Simulation summary

wurtzite GaN in P63mc, Mn on Ga's site next to a vacancy of Ga by HSE06 => (+/2+) CTL above the VBM 0.52 eV, (+/2+) CTL below the CBM 2.68 eV, (0/+) CTL above the VBM 0.99 eV, (0/+) CTL below the CBM 2.20 eV, (-/0) CTL above the VBM 1.42 eV, (-/0) CTL below the CBM 1.78 eV
K3VO3S in P21/m, V vacancy by r²SCAN with HSE06 band edges (remark: further charges may be stable) => number of unpaired electrons in the +1 charge state 0.00, number of unpaired electrons in the 0 charge state 1
YGe2(110) surface in Cmmm, #65, outermost layer a half layer of Ge, subsurface Ge and Ge by r²SCAN => workfunction 4.06 eV
3C-SiC, Ge hopping between interstitial positions, q = +4 by RPA+ on r²SCAN's orbitals (remark: this method missed its lab check) => E_m (3D) 4.06 eV
SrSeO3(001) surface in P2_1/m, #11, outermost layer O, subsurface Se by r²SCAN => perpendicular relaxation of the outermost oxygen atoms away from the slab's central plane -0.22 Å
Ag2Ga2Te3Se in C2, #5, Mg dopant on a Ga site, in the growth that favours it most by r²SCAN+rVV10 with HSE06 band edges => defect formation energy at the valence band maximum (q = 0) 1.22 eV, defect formation energy at the valence band maximum (q = -1) 1.25 eV
Cs2NaC6N9(21-30) surface in P6_3/m, #176, outermost layer 0.5 N (out of 2 N), subsurface C, N (out of CN2), 0.5 N (out of NaN), C, N (out of CN2), Cs, a half layer of N and C, from the bulk band edges by r²SCAN => ionization energy 6.47 eV
SrCu2S2(210) surface in Pnma, #62, outermost layer Cu, subsurface Cu and Sr, from the bulk band edges by r²SCAN => electron affinity (EA) 2.77 eV
Ba2LaTaO6 in P2_1/c, #14, vacant O site, site 4e at 0.2 0.0 0.27 by DD-RSH-CAM (remark: further charges may be stable) => (+/2+) CTL above the VBM 4.34 eV, (+/2+) CTL below the CBM 1.97 eV, (0/+) CTL above the VBM 5.22 eV, (0/+) CTL below the CBM 1.10 eV
Cd4Te3S in Pmm2, interstitial H, in the growth that favours it most by r²SCAN+rVV10 with HSE06 band edges => defect formation energy at the valence band maximum (q = +1) 0.72 eV, defect formation energy at the valence band maximum (q = -1) 2.94 eV
BaCaMgSbP in Cmc2_1, #36, Al dopant on a Mg site, in the growth that favours it most by r²SCAN+rVV10 with HSE06 band edges => defect formation energy at the valence band maximum (q = +1) -0.40 eV, defect formation energy at the valence band maximum (q = 0) 0.88 eV
GaTeCl in Pnnm, interstitial Te by r²SCAN+rVV10 with HSE06 band edges (remark: further charges may be stable) => number of unpaired electrons in the +4 charge state 0.00, number of unpaired electrons in the +3 charge state 1, number of unpaired electrons in the +2 charge state 0.00, number of unpaired electrons in the +1 charge state 1, number of unpaired electrons in the 0 charge state 0.00, number of unpaired electrons in the -2 charge state 0.00
MgFeAlO4 in P4122, (110) surface, ending in half a plane of Mg over FeAlO3, from the bulk band edges by HSE06 => ionization energy 6.74 eV
Ba2CrO4(010) surface in P2_1/c, #14, outermost layer a half layer of Ba2O2, subsurface Ba, pattern: 1 of 2 that end so, from the bulk band edges by r²SCAN+U => ionization energy 2.41 eV
β-Ga2O3 in C2/m, #12, Li interstitial complexed with a Fe dopant on a Ga site by HSE06 (remark: shallow levels aren't counted) => most positive stable charge state 2 e, most negative thermodynamically stable charge state 0 e
Rb2Ni(SeO4)2·6H2O(10-2) surface in P2_1/c, #14, outermost layer a half layer of H, subsurface a half layer of H and H by r²SCAN+U => on-site magnetic moment μ of the outermost Ni atoms 1.73 μB